DFT results

## NbTi3O8 (C2/m)
PBEsol results
remark: doubtful
electronic density of states near the Fermi level (within about 0.4 eV): 0.352 states/eV per atom